With LAK on r2SCAN geometries, we obtain for an O atom (bonded to 3 Ga at 1.85 to 2.20 Å) in a-GaZnO (Ga:Zn = 2:1) (pristine, quenched model 2) (remark: such values missed their lab check; a learned potential made the glass) a quadrupole coupling C_Q of ¹⁷O of 4.32 MHz.